Simulation summary

Al4SeS3Cl4 (P1, no. 1) was studied in vdW-DF-cx (remark: doubtful: it includes the strain energy of another functional's geometry), where its formation enthalpy equals -1.3 eV per atom.